DFT results

* InGaZnO4 in a low-density amorphous state at 4.75 g/cm³, In atom (bonded to 5 O; 3.93 Å from the defect) at an O vacancy holding two H (charge 0; as two H on metals; the missing O was bonded to 2 In, 1 Ga and 1 Zn; nearest metals Zn at 2.0 Å, Ga at 2.4 Å, In at 2.5 Å, In at 2.5 Å and Ga at 3.3 Å): HSE06 on r2SCAN geometries (remark: such values missed their lab check, which had only other elements; a learned potential made the glass; the sign means little, as η is near 1) quadrupole coupling constant C_Q of ¹¹⁵In 269 MHz